DFT results

When a S-for-O substitution neighboring a F interstitial defect in monoclinic hafnium dioxide (space group P2<sub>1</sub>/c, no. 14) (q = +1, 3-fold coordinated O site, host O–Hf bond lengths 2.04–2.14 Å) is calculated with r2SCAN (remark: such values missed their lab check, which had only other elements; the frozen core may make Hf's shifts 10 to 20% too large), the initial-state ΔBE(Hf 4f) vs. defect-free crystal (single atom at r = 2.0 Å from defect center) is 0.35 eV, the initial-state ΔBE(Hf 4f) vs. defect-free crystal (single atom at r = 2.2 Å from defect center) is 0.49 eV, the initial-state ΔBE(Hf 4f) vs. defect-free crystal (single atom at r = 2.6 Å from defect center) is 0.54 eV, the initial-state ΔBE(Hf 4f) vs. defect-free crystal (single atom at r = 3.4 Å from defect center) is 0.25 eV, the initial-state ΔBE(Hf 4f) vs. defect-free crystal (single atom at r = 4.0 Å from defect center) is 0.28 eV and the initial-state ΔBE(Hf 4f) vs. defect-free crystal (single atom at r = 4.2 Å from defect center) is 0.42 eV.